Calculated properties

With r2SCAN with spin–orbit coupling, we obtain for p-type transport in layered LiRhO<sub>2</sub> in R-3m a 300 K Seebeck coefficient when doped to 1e+18 carriers per cubic centimeter of 799 uV/K, a 300 K Seebeck coefficient when doped to 1e+19 carriers per cubic centimeter of 600 uV/K, a 300 K Seebeck coefficient when doped to 1e+20 carriers per cubic centimeter of 402 uV/K and a 300 K Seebeck coefficient when doped to 1e+21 carriers per cubic centimeter of 210 uV/K.
Calculations on ordered ZnTe<sub>0.25</sub>Se<sub>0.5</sub>S<sub>0.25</sub> in I-42m with DFT-r2SCAN yield an ordinary refractive index of 2.562 and a refractive index for polarisation parallel to the c-axis of 2.574.
Calculations on ordered Hg<sub>0.5</sub>Zn<sub>0.5</sub>Se in Pmn2<sub>1</sub> with r2SCAN+rVV10 and r2SCAN (remark: signs depend on the cell's orientation) yield a piezoelectric coefficient e15 of 0.23 C/m2, a piezoelectric coefficient e24 of -0.29 C/m2, a piezoelectric coefficient e31 of 0.26 C/m2, a piezoelectric coefficient e32 of -0.21 C/m2 and a piezoelectric coefficient e33 of -0.07 C/m2.
With PBEsol with spin–orbit coupling, we obtain for ordered Zr<sub>0.5</sub>Ti<sub>0.5</sub>Te<sub>2</sub> in P2/m an electron-phonon interaction constant λ<sub>el</sub>-ph of 0.37, a relative contribution of the three lowest phonon branches to λ of 18 %, a superconducting transition temperature of 0.11 K, a superconducting critical temperature T<sub>c</sub> (anisotropic calculation) of 0.16 K, a McMillan T<sub>c</sub> of 0.13 K and a Tc (Allen-Dynes) of 0.14 K.
With DFT-r2SCAN, we obtain for the Pb 4f level in Pb<sub>3</sub>SnTe<sub>4</sub> in Pm-3m (reference: lead, in space group 225) a binding energy with respect to the top of the valence band of 137.75 eV, a BE shift of 0.85 eV, an initial-state shift of 0.37 eV and a screening contribution to the core-level shift of 0.48 eV.
Calculations on ordered Mg<sub>0.25</sub>Cd<sub>0.5</sub>Zn<sub>0.25</sub>O in Imma with DFT-r2SCAN yield a mean phonon frequency ⟨ω⟩ for Mg atoms of 295 cm^-1, a mean phonon frequency ⟨ω⟩ for Cd atoms of 139 cm^-1, a mean phonon frequency ⟨ω⟩ for Zn atoms of 159 cm^-1 and a mean phonon frequency ⟨ω⟩ for O atoms of 359 cm^-1.
Calculations on n-type carriers in ordered CuIn<sub>0.5</sub>Al<sub>0.5</sub>Se<sub>1.5</sub>S<sub>0.5</sub> in P1 with r2SCAN with spin–orbit coupling (remark: The undoped crystal's own electrons and holes change the coefficient by 10 μV/K or more up to 10¹⁸ per cm³ at 900 K, and the second set's often at heavier doping and lower temperature too. Those values hang on the gap, and on giving electrons and holes the same relaxation time. r2SCAN usually makes a gap too narrow. HSE06 gives these bands a gap of 1.55 eV) yield a 900 K Seebeck coefficient when doped to 1e+18 carriers per cubic centimeter of -364 uV/K, a 900 K Seebeck coefficient when doped to 1e+19 carriers per cubic centimeter of -207 uV/K and a 900 K Seebeck coefficient when doped to 1e+20 carriers per cubic centimeter of -83 uV/K.
With DFT-r2SCAN, we obtain for Sr-åkermanite (distrontium magnesium disilicate) in P-42<sub>1</sub>m (evaluated at temperature T = 300 K) a phononic part of the thermal conductivity of 2.9 W/m·K, a monoisotopic lattice thermal conductivity of 2.9 W/m·K, a lattice thermal conductivity at a grain size of 100 nm of 2.2 W/m·K, a lattice contribution to the thermal diffusivity of 1.4 mm²/s, a volumetric heat capacity at constant volume of 2.10 MJ/(m³ K) and a heat-capacity-weighted anharmonic phonon linewidth as a percentage of frequency of 2.9.